First-principles data

Zn2Hg4S3Se3 (#156), (0001) biaxial strain, ε = -2.25% | BEEF-vdW (remark: without LO-TO splitting) | highest-frequency Γ mode without LO–TO splitting 301 cm⁻¹
InGa5Sb6 (P3m1), -3% biaxial strain in the (10-10) plane | r²SCAN | E(ε) − E(0) 19.43 meV/atom | average in-plane stress (tensile positive) -3.595 GPa
AlInSe2 (#15) | PBEsol | bulk modulus B 23 GPa
Y4AsP2Se (P2/m), +0.75% biaxial strain in the (001) plane | PBEsol (remark: without LO-TO splitting) | highest-frequency Γ mode without LO–TO splitting 302 cm⁻¹
Hf2YN3 (#139) | rev-vdW-DF2 | theoretical Eg 0.00 eV
Ge2STe (#160), P = 6 GPa | LDA | mean atomic volume 20.0 A^3/atom
NaPtPS4 (I4/mcm) | r²SCAN | static dielectric constant κ 7.5
BeSrSbH (#156) | PBEsol | elastic tensor component C13 24.77 GPa | elastic tensor component C33 78.29 GPa | elastic tensor component C44 42.36 GPa | isotropic Poisson ratio (VRH) 0.184 | polycrystalline longitudinal sound velocity 4.715 km s⁻¹ | transverse sound velocity vt of the polycrystalline aggregate 2.933 km s⁻¹